Computed values

YScAu2Ge2 in P3m1 by r2SCAN (remark: doubtful: the average over energy may be far from the value at the Fermi level itself, and can even change the other way) => N(E) within ~0.4 eV of EF 0.406 states/eV per atom
Al₅Ba₄GaSr in P6̄m2 by LDA => N(E) within ~0.4 eV of EF 0.654 states/eV per atom